DFT results

With r²SCAN+rVV10, we obtain for HfCp(NMe2)3 adsorbed on bare bixbyite In2O3(111) (coverage 0.56 per nm², intact) a closest bonding distance of adsorbate N to surface In of 2.31 Å, a closest bonding distance of adsorbate Hf to surface O of 2.20 Å, a largest change in hafnium-nitrogen bond length on adsorption of 0.230 Å, a largest change in hafnium-carbon bond length on adsorption of 0.099 Å and a largest change in carbon-nitrogen bond length on adsorption of 0.023 Å. With r²SCAN+rVV10, we obtain for SiH3(NMe2) adsorbed on bare In0.5Ga0.5As(110) (coverage 0.69 per nm², intact) (remark: the alloy is an ordered stand-in) a closest bonding distance of adsorbate N to surface In of 2.41 Å, a largest change in silicon-nitrogen bond length on adsorption of 0.071 Å, a largest change in carbon-nitrogen bond length on adsorption of 0.032 Å and a largest change in silicon-hydrogen bond length on adsorption of -0.016 Å.